DFT results

full-Heusler TiRu2Si
functional: rVV10
lattice parameter along the a axis: 6.033 Å
measured: a = 5.96 Å (L2_1, powder, XRD Rietveld refinement)

L12 Al3Li
functional: optB86b-vdW
orientation-averaged shear modulus G: 43.5 GPa
isotropic Young's modulus: 106 GPa
isotropic Poisson's ratio: 0.224
elastic stiffness coefficient c11: 134 GPa
elastic stiffness coefficient c12: 29.5 GPa
elastic stiffness coefficient c13: 29.5 GPa